DFT results

Q: What does r2SCAN+rVV10 give for TiTaAuC [R3m]?
A: The E$_{form}$ is -0.6 eV atom⁻¹.

Q: What does HSE06 give for In$_5$Sn [Cmmm]?
A: The E$_{form}$ is 0.0 eV atom⁻¹.

Task: estimate the PBEsol result for Zr$_3$CN$_2$ [P-62m].
Answer: E$_{form}$ -1.1 eV atom⁻¹

Task: estimate the rVV10 result for Ti$_2$SnS$_6$ [P-3m1].
Answer: E$_{form}$ -1.1 eV atom⁻¹